O vacancy with added H and Cl near the interface of SiO2 on Si0.75Ge0.25(001) strained to Si, 0.3 Å into the Si0.75Ge0.25 from interface 1 | r2SCAN (remark: one site in one model; shallow levels aren't counted) | stable charge across the gap of Si0.75Ge0.25: 0.00 e